DFT results

MgHfRh4Zn2 [P4/mmm, tetragonal], neutral vacancy on the Hf sublattice, 32 atoms per supercell, pure elements as reference; LDA (remark: doubtful: it includes the strain energy of another functional's geometry); defect formation energy: 6.10 eV
Sc6RuP2 [P31m, trigonal], neutral vacancy on the Sc sublattice (12-fold site), 27 atoms per supercell, pure elements as reference; BEEF-vdW (remark: doubtful: it includes the strain energy of another functional's geometry); defect formation energy: 1.41 eV
Pb6Cd2SeTe7 [Pm, monoclinic], neutral O interstitial defect, 32 atoms per supercell, pure elements as reference; MS0 (remark: doubtful: it includes the strain energy of another functional's geometry); defect formation energy: -0.86 eV
elpasolite-type K2LiFeF6 [Fm-3m, cubic], neutral vacancy on the Fe sublattice, 40 atoms per supercell, pure elements as reference; r²SCAN+rVV10; defect formation energy: 11.34 eV
Ni5GeAs [P4/mmm, tetragonal], neutral vacancy on the Ge sublattice, 28 atoms per supercell, pure elements as reference; PBEsol; defect formation energy: 2.96 eV
Y8SbTe4Se3 [R-3m, rhombohedral], neutral vacancy on the Y sublattice (next to 3 Se and 3 Te), 32 atoms per supercell, pure elements as reference; SOGGA11 (remark: doubtful: it includes the strain energy of another functional's geometry); defect formation energy: 1.70 eV
SrNiGe2 [P2/m], neutral Ni-on-Ge antisite (site 2 of 3), 32-atom cell, from the pure elements; r2SCAN; defect formation energy: 0.85 eV
NiCu2Zn3 [P-3m1, trigonal], neutral Cu on the Zn site (next to 7 Cu and 1 Ni), 36 atoms per supercell, pure elements as reference; SevenNet-0 (machine-learned potential); defect formation energy: 0.26 eV
K3CaHP2O8 [C2/m, monoclinic], neutral vacancy on the Ca sublattice, 60 atoms per supercell, pure elements as reference; LDA (remark: doubtful: it includes the strain energy of another functional's geometry); defect formation energy: 11.02 eV
Fe2Pt3Ni3 [Pmmm, orthorhombic], neutral B interstitial defect, 32 atoms per supercell, pure elements as reference; r²SCAN+rVV10 (remark: doubtful: it includes the strain energy of another functional's geometry); defect formation energy: 0.86 eV
IrAgBi2O8 [P2/m], neutral O vacancy (site 2 of 3), 24-atom cell, from the pure elements; r2SCAN; defect formation energy: 1.46 eV
HfRh2Al5 [I4/mmm, tetragonal], neutral Al self-interstitial, 40 atoms per supercell, pure elements as reference; LAK (remark: doubtful: it includes the strain energy of another functional's geometry); defect formation energy: 1.41 eV